Calculated properties

Calculations on a Zn atom (neighbours O at 1.96, 1.96 and 2.05 Å; H at 1.68 Å; nearest metal Zn at 2.61 Å; 1.68 Å from the defect) at an O vacancy holding one H (charge -1; as H on metal; the missing O was bonded to 4 Zn; nearest metals Zn at 1.6 Å, Zn at 1.7 Å, Zn at 1.7 Å, Zn at 2.2 Å and Zn at 3.5 Å) in amorphous oxide of Ga and Zn in the atomic ratio 1:5 with r2SCAN ΔSCF (remark: not checked against measurements; a learned potential made the glass; metals trap two of the electrons, and in HSE06 such forms are almost never as stable as charge +1; without the cell's charged background, about 0.2 eV higher per unit of positive charge) yield a XPS chemical shift ΔEb of the Zn 2p level relative to its mean in the defect-free film of 0.35 eV. Calculations on the metal atom (of those within 4 Å) whose 1s level changes most at interstitial H (charge +1) in a-InGaZnO (In:Ga:Zn = 1:3:2) with LAK ΔSCF on r2SCAN geometries (remark: not checked against measurements; a learned potential made the glass; without the cell's charged background, about 0.2 eV higher per unit of positive charge; some sites include a lasting rearrangement of the glass) yield a mean Zn 2p core-level binding-energy shift over 15 Zn sites (relative to the Zn mean in the defect-free film) of 0.36 eV, a minimum Zn 2p core-level binding-energy shift over 15 Zn sites (relative to the Zn mean in the defect-free film) of -0.13 eV and a Zn 2p core-level binding energy shift relative to the Zn average in the defect-free film (maximum over 15 sites where the atom is Zn) of 0.84 eV. With HSE06 ΔSCF on r2SCAN geometries, we obtain for a Zn atom (with a share of the trapped electrons; neighbours O at 1.93, 2.03 and 2.35 Å; nearest metal Zn at 2.45 Å; 1.66 Å from the defect) at an O vacancy holding one H (charge -1; as H on metal; the missing O was bonded to 1 Ga and 3 Zn; nearest metals Zn at 1.7 Å, Ga at 1.9 Å, Zn at 1.9 Å, Zn at 2.0 Å and Zn at 3.5 Å) in amorphous Ga-Zn oxide (Ga:Zn = 1:2) (remark: not checked against measurements; a learned potential made the glass; it may ionize in a larger cell; metals trap two of the electrons, and in HSE06 such forms are almost never as stable as charge +1; without the cell's charged background, about 0.2 eV higher per unit of positive charge) a XPS chemical shift ΔEb of the Zn 2p level relative to its mean in the defect-free film of -0.55 eV. Calculations on a Zn atom (with a share of the trapped electrons; neighbours O at 1.89, 2.05 and 2.07 Å; nearest metal In at 2.46 Å; 3.06 Å from the defect) at an O vacancy holding one H (charge -1; as H on metal; the missing O was bonded to 3 Zn; nearest metals Zn at 1.7 Å, Zn at 1.7 Å, Zn at 2.8 Å, Zn at 3.1 Å and In at 3.1 Å) in amorphous In-Zn oxide (In:Zn = 1:2) with HSE06 ΔSCF on r2SCAN geometries (remark: not checked against measurements; a learned potential made the glass; it may ionize in a larger cell; metals trap two of the electrons, and in HSE06 such forms are almost never as stable as charge +1; includes a lasting rearrangement of the glass; without the cell's charged background, about 0.2 eV higher per unit of positive charge) yield a XPS chemical shift ΔEb of the Zn 2p level relative to its mean in the defect-free film of -0.47 eV. Calculations on a Zn atom (with a share of the trapped electrons; neighbours O at 2.01, 2.05 and 2.09 Å; nearest metal In at 2.77 Å; 3.52 Å from the defect) at interstitial H (charge -1; as a hydroxyl; nearest metals Zn at 2.5 Å, In at 2.5 Å, Zn at 2.5 Å, Zn at 2.6 Å and In at 2.7 Å) in a-InGaZnO (In:Ga:Zn = 2:1:3) with HSE06 ΔSCF on r2SCAN geometries (remark: not checked against measurements; a learned potential made the glass; it may ionize in a larger cell; metals trap two of the electrons, and in HSE06 such forms are almost never as stable as charge +1; without the cell's charged background, about 0.2 eV higher per unit of positive charge) yield a XPS chemical shift ΔEb of the Zn 2p level relative to its mean in the defect-free film of -0.48 eV. With HSE06 ΔSCF on r2SCAN geometries, we obtain for a Zn atom (neighbours O at 1.89, 1.96, 1.96 and 1.99 Å; nearest metal Ga at 2.83 Å) in amorphous oxide of Ga and Zn in the atomic ratio 2:1 (no defects, quench #6) (remark: not checked against measurements; a learned potential made the glass) a XPS chemical shift ΔEb of the Zn 2p level relative to its mean in the defect-free film of -0.13 eV. With r2SCAN ΔSCF, we obtain for a Zn atom (with a share of the trapped electrons; neighbours O at 1.90, 1.96 and 2.10 Å; nearest metal In at 2.61 Å; 3.37 Å from the defect) at interstitial H (charge -1; as a hydroxyl; nearest metals Ga at 2.2 Å, Ga at 2.7 Å, Ga at 2.7 Å, Ga at 2.8 Å and In at 3.0 Å) in amorphous In-Ga-Zn oxide (In:Ga:Zn = 1:4:1) (remark: not checked against measurements; a learned potential made the glass; metals trap two of the electrons, and in HSE06 such forms are almost never as stable as charge +1; includes a lasting rearrangement of the glass; without the cell's charged background, about 0.2 eV higher per unit of positive charge) a XPS chemical shift ΔEb of the Zn 2p level relative to its mean in the defect-free film of -0.36 eV. Calculations on a Zn atom (neighbours O at 1.99, 2.03, 2.03 and 2.06 Å; nearest metal Zn at 2.78 Å; 2.34 Å from the defect) at interstitial H (charge +1; as a hydroxyl; nearest metals Zn at 2.3 Å, Zn at 2.4 Å, Zn at 2.5 Å, Zn at 2.8 Å and In at 3.3 Å) in amorphous oxide of In and Zn in the atomic ratio 1:3 with r2SCAN ΔSCF (remark: not checked against measurements; a learned potential made the glass; includes a lasting rearrangement of the glass; without the cell's charged background, about 0.2 eV higher per unit of positive charge) yield a XPS chemical shift ΔEb of the Zn 2p level relative to its mean in the defect-free film of 0.29 eV.